Simulation summary

r2SCAN ΔSCF gives an In atom (neighbours O at 2.11, 2.21, 2.22, 2.23, 2.45 and 2.51 Å; H at 1.92 Å; nearest metal In at 3.33 Å; 1.92 Å from the defect) at an O vacancy holding one H (charge -1; as H on metal; the missing O was bonded to 3 In; nearest metals In at 1.8 Å, In at 1.9 Å, In at 2.2 Å, In at 3.5 Å and In at 3.5 Å) in amorphous-phase In2O3 (remark: not checked against measurements; a learned potential made the glass; it may ionize in a larger cell; metals trap two of the electrons, and in HSE06 such forms are almost never as stable as charge +1; without the cell's charged background, about 0.2 eV higher per unit of positive charge) an indium 3d core-level binding energy minus its mean value in the film without defects of -0.03 eV. LAK ΔSCF on r2SCAN geometries predicts that an In atom (neighbours O at 2.06, 2.09, 2.28, 2.37 and 2.39 Å; H at 1.91 Å; nearest metal Zn at 3.15 Å; 1.91 Å from the defect) at an O vacancy holding one H (charge +1; as H on metal; the missing O was bonded to 2 In and 1 Zn; nearest metals In at 2.1 Å, In at 2.1 Å, Zn at 2.7 Å, Zn at 3.6 Å and Zn at 3.6 Å) in amorphous InGaZnO4 with a low mass density of 5.53 g cm⁻³ (remark: not checked against measurements; a learned potential made the glass; without the cell's charged background, about 0.2 eV higher per unit of positive charge) has an indium 3d core-level binding energy minus its mean value in the film without defects of 0.20 eV. LAK ΔSCF on r2SCAN geometries gives an In atom (neighbours O at 2.07, 2.08, 2.13, 2.20, 2.30 and 2.57 Å; nearest metal Ga at 3.34 Å; 2.49 Å from the defect) at interstitial H (charge +1; as a hydroxyl; nearest metals Zn at 2.4 Å, In at 2.5 Å, In at 2.7 Å, Ga at 3.0 Å and In at 3.0 Å) in amorphous In-Ga-Zn-O (In:Ga:Zn = 3:1:2) (remark: not checked against measurements; a learned potential made the glass; without the cell's charged background, about 0.2 eV higher per unit of positive charge) an indium 3d core-level binding energy minus its mean value in the film without defects of -0.06 eV. r2SCAN ΔSCF predicts that an In atom (with a share of the trapped electrons; neighbours O at 2.07, 2.10, 2.30 and 2.43 Å; nearest metal Ga at 2.80 Å; 1.67 Å from the defect) at an O vacancy (charge 0; the missing O was bonded to 1 In, 1 Ga and 2 Zn; nearest metals Ga at 1.6 Å, In at 1.7 Å, Zn at 2.4 Å, Zn at 2.5 Å and Zn at 3.5 Å) in amorphous In-Ga-Zn oxide (In:Ga:Zn = 4:1:1) (remark: not checked against measurements; a learned potential made the glass) has an indium 3d core-level binding energy minus its mean value in the film without defects of -0.27 eV.